First-principles data

PBEsol on r2SCAN+rVV10 geometries gives the Ca₅Hf₄O₁₃ member of the Ruddlesden-Popper homologous series (zero-stress Cmc2_1 structure, axes as in the ideal tetragonal RP cell, a ≤ b) (remark: not checked against measurements) an average BEC of Ca along a of 2.40 e, an average Born effective charge of Ca along the b axis of 2.40 e, an average Born effective charge of Ca along the c axis of 2.44 e, an average BEC of Hf along a of 5.59 e, an average Born effective charge of Hf along the b axis of 5.59 e and an average Born effective charge of Hf along the c axis of 5.31 e.